First-principles data

zinc oxide, Cu incorporated on the Zn sublattice paired with N incorporated on the O sublattice, charge 0, spin 1, about C1 symmetry, nucleus: O with 4 Zn at 1.96 to 1.99 Å, 3.72 Å from the atom with the most spin / r²SCAN on HSE06 geometries / ¹⁷O quadrupole coupling constant -0.40 MHz / ∫(ρ↑ − ρ↓) dV over the atom's Voronoi cell 0.022 electrons